Simulation summary

With DFT (r2SCAN), we obtain for hexagonal La-Pd-Ag-In compound La3Pd2AgIn3 in P-62m a quadrupole coupling size (In) of 156 MHz and a highest NQR line (In) of 25.8 MHz.

Calculations on orthorhombic ordered Ga0.75Al0.25 in Cmmm with DFT (r2SCAN) yield a permittivity at 633 nm (ε1) of -63 and a permittivity at 633 nm (ε2) of 15.

Calculations on CaLaRu2Ge2 in P4mm with DFT (r2SCAN) yield a field gradient Vzz (Ca) of -0.84 ×10²¹ V/m², a field gradient's asymmetry (Ca) of 0.00, a quadrupole coupling size (Ca) of 0.827 MHz, a highest NQR line (Ca) of 0.177 MHz, a field gradient Vzz (La) of -4.18 ×10²¹ V/m² and a field gradient's asymmetry (La) of 0.00.

With DFT (r2SCAN), we obtain for Ca2CuZn6 in P-3m1 a permittivity at 633 nm (ε1) of -22 and a permittivity at 633 nm (ε2) of 13.